First-principles data

[HSE06] luzonite Ga3AlAs4 (P-43m), Y_{Al}, chemically ordered alloy: nearest-neighbour Y–As distance, charge state 0 = 2.72 Å, Y displacement from the ideal lattice site, charge state 0 = 0.04 Å